DFT results

We ran HSEsol on MgCu2Se2 [No. 115] (+1% [100] uniaxial strain, lateral dimensions fixed) (remark: doubtful: the step to a band edge, which was taken from another method's bands, may not hold here) and found that its calculated smallest direct gap is 0.447 eV. We ran HSE06@PBE on TlAlF4 [P4/mmm] (+1.5% uniaxial strain along [001]) and found that its calculated smallest direct gap is 5.465 eV. We ran r²SCAN on Ba2SrHf3O9 [P4/mmm] and found that its calculated smallest direct gap is 4.405 eV. When InAlBN3 [No. 8] is calculated with HSE06@PBE, the calculated smallest direct gap is 2.928 eV.